{"compound": "Mn2ZrTiO6", "space_group": "R3", "system": "+1.5% biaxial strain in the (0001) plane", "method": "rigid-ion Morse (force field)", "strain energy E_s [meV atom⁻¹]": 5.527, "mean in-plane stress σ_∥ (positive = tensile) [GPa]": 4.904}
{"compound": "t-HfO2", "system": "+2.25% biaxial strain in the (001) plane", "method": "PET-OMAD-S (machine-learned potential)", "strain energy E_s [meV atom⁻¹]": 18.81, "mean in-plane stress σ_∥ (positive = tensile) [GPa]": 12.02}